Simulation summary

compound & space group & theory & result \\
\hline
WNiSi & Cmcm & PBE & density 12.06 g/cm³; formation energy ΔE$_{cp}$ relative to the most competing phases -41 meV/atom; cohesive energy 6.30 eV per atom; density of states at the Fermi level 0.44 per eV per atom \\
Cu$_4$Pt$_3$Pd$_4$ & R-3m & r2SCAN & density 13.70 g/cm³; formation energy ΔE$_{cp}$ relative to the most competing phases 19 meV/atom; cohesive energy 4.56 eV per atom; density of states at the Fermi level 0.69 per eV per atom \\
SnLiN & R3m & vdW-DF-cx & density 5.04 g/cm³; formation energy ΔE$_{cp}$ relative to the most competing phases 45 meV/atom \\
Fe$_2$Hf$_3$H$_8$ & Cmmm & r2SCAN & density 10.23 g/cm³; formation energy ΔE$_{cp}$ relative to the most competing phases 76 meV/atom; cohesive energy 3.95 eV per atom; density of states at the Fermi level 0.09 per eV per atom \\
Ti$_2$SbTe$_2$ & R-3m & r²SCAN+rVV10 & density 6.23 g/cm³; formation energy ΔE$_{cp}$ relative to the most competing phases 78 meV/atom; cohesive energy 4.20 eV per atom; density of states at the Fermi level 0.59 per eV per atom \\
Al$_2$NaKS$_4$ & I-4 & r²SCAN+rVV10 & density 2.18 g/cm³; formation energy ΔE$_{cp}$ relative to the most competing phases 43 meV/atom; cohesive energy 4.16 eV per atom \\
WCuCsSe$_4$ & I-4 & r²SCAN+rVV10 & density 5.75 g/cm³; formation energy ΔE$_{cp}$ relative to the most competing phases -21 meV/atom; cohesive energy 4.17 eV per atom \\
NiCu$_4$Si$_2$S$_7$ & P1 & r2SCAN & density 4.05 g/cm³; formation energy ΔE$_{cp}$ relative to the most competing phases 4 meV/atom; cohesive energy 4.14 eV per atom \\
MgRb$_2$SiS$_4$ & I-4 & r²SCAN+rVV10 & density 2.74 g/cm³; formation energy ΔE$_{cp}$ relative to the most competing phases 54 meV/atom; cohesive energy 3.94 eV per atom \\
(SOF3)(BF4) & R3m & r²SCAN+D4 & density 2.52 g/cm³; formation energy ΔE$_{cp}$ relative to the most competing phases 91 meV/atom \\
Hf$_2$CH & P3m1 & r2SCAN & density 12.23 g/cm³; cohesive energy 6.50 eV per atom; density of states at the Fermi level 0.41 per eV per atom \\
lanthanum oxyselenide & Amm2 & PBE & density 5.81 g/cm³; cohesive energy 6.54 eV per atom \\
InKTe$_2$ & I4/mcm & r²SCAN+rVV10 & density 5.01 g/cm³; cohesive energy 3.03 eV per atom \\
KFeSe$_2$O$_8$ & C2/m & r²SCAN+U & density 3.51 g/cm³ \\
GePN$_3$ & C2/c & r²SCAN+rVV10 & density 4.81 g/cm³; cohesive energy 4.69 eV per atom \\
ZrAlO$_2$N & P3m1 & rev-vdW-DF2 & density 4.48 g/cm³; formation energy ΔE$_{cp}$ relative to the most competing phases 262 meV/atom \\